formula  system  functional  remark  core-level Hf 4f7/2 binding-energy shift (relative to Hf bonded to 4 N in gaseous Hf(NMe2)4) [eV]
(-111)-oriented monoclinic HfO<sub>2</sub> with a hydroxylated surface holding 2.3 terminal OH, 2.3 bridged OH and 2.3 H<sub>2</sub>O per square nanometre  Hf atom (bonded to 4 N, and to O of the surface) of intact adsorbed Hf(NMe2)4, surface coverage 0.76 nm⁻²  PBEsol ΔSCF on r²SCAN+rVV10 geometries  not checked against measurements; at best metastable, as a reacted form is lower; a bond of the surface opens; less sure for a transition metal in a compound  -0.04